NaAgIrF6 [P-31c] by r2SCAN → hole effective mass in the ab plane 2.6 m_e, hole effective mass along the c axis 2.7 m_e
HgK$_2$GeO$_4$ [I$\bar{4}$, no. 82] by r2SCAN → hole effective mass in the ab plane 8.2 m_e, hole effective mass along the c axis 8.3 m_e
NpYLi$_2$O$_6$ [R$\bar{3}$, no. 148] by r2SCAN → hole effective mass in the ab plane 3.6 m_e, hole effective mass along the c axis 4.1 m_e
GeVB$_2$O$_6$ [R$\bar{3}$, no. 148] by r²SCAN+U → hole effective mass in the ab plane 15 m_e
PaNiLiS$_3$ [P2$_1$/m, no. 11] by r2SCAN → hole eff. mass (3° from bc-plane normal) 0.87 m_e, hole eff. mass (b direction) 2.6 m_e, hole effective mass m$_h$* at 3° from [001] 5.3 m_e
La2RhRuO8 [P-1] by r2SCAN → effective hole mass at 12 degrees from the direction perpendicular to the a–c plane 2.9 m_e, hole mass 10° off the a-axis 8.7 m_e, effective mass of holes at 6° to the ab-plane normal 22 m_e
AuCsSeS$_2$ [C2/c, no. 15] by r²SCAN+rVV10 → hole eff. mass (19° from bc-plane normal) 1.1 m_e, hole eff. mass (b direction) 2.3 m_e, hole effective mass m$_h$* at 19° from [001] 2.8 m_e
Mg$_4$KAs$_3$ [R$\bar{3}$m, no. 166] by r²SCAN+rVV10 → hole effective mass in the ab plane 0.61 m_e, hole effective mass along the c axis 3.4 m_e
SnCr$_2$Cs$_3$Cl$_9$ [C2, no. 5] by r²SCAN+U+rVV10 → hole eff. mass (b direction) 0.70 m_e, hole effective mass m$_h$* at 7° from [001] 0.86 m_e, hole eff. mass (7° from bc-plane normal) 1.9 m_e
Er2TeSe2 [Immm] by r²SCAN+rVV10 → a-axis hole effective mass 0.32 m_e, hole effective mass along the c axis 0.39 m_e, hole eff. mass (b direction) 1.3 m_e
Ru$_2$AlBa$_5$O$_{11}$ [Pnma, no. 62] by r2SCAN → hole eff. mass (b direction) 23 m_e
Cs2Zn3O4 [Ibam] by r2SCAN → hole eff. mass (b direction) 2.6 m_e, a-axis hole effective mass 2.9 m_e, hole effective mass along the c axis 4.9 m_e
C13H11FO4 [P-1] by r²SCAN+rVV10 → hole mass 22° off the a-axis 24 m_e
SnKRbCl$_4$ [I4mm, no. 107] by r²SCAN+rVV10 → hole effective mass in the ab plane 0.15 m_e
ordered TiFe$_2$Ge$_{0.25}$Si$_{0.75}$ [R$\bar{3}$m, no. 166] by r2SCAN → hole effective mass in the ab plane 0.60 m_e, hole effective mass along the c axis 0.62 m_e
FeH$_2$Br$_5$ [P2$_1$/m, no. 11] by r²SCAN+U+rVV10 → hole mass 17° off the a-axis 1.4 m_e, hole eff. mass (b direction) 5.5 m_e, effective mass of holes at 17° to the ab-plane normal 7.0 m_e